crystal & space group & case & functional & calculated largest gap near EF [eV] & calculated gap between the highest occupied and lowest unoccupied levels [eV] \\
\hline
MgZn3S2Se2 & P3m1 & Te substituting for S (site 2 of 4), 1 in 12 & SG4 & 1.353 & 1.353 \\